Calculated properties

rhombohedral IGZO [R3m], In-site Li, ordered model, charge -2, no free-carrier scattering, 1e20 defects/cm³, averaged over directions; r2SCAN + T-matrix and Boltzmann transport (remark: this method missed its lab check on dopants that give free carriers; the defect's scattering is probably a little low; the real, disordered material conducts heat much less well; probably a little high, from the phonon mesh; rough, as an atom is too loosely held to be harmonic); reduction in lattice thermal conductivity at 300 K 21 %; increase in thermal resistivity at 300 K 11 m K/kW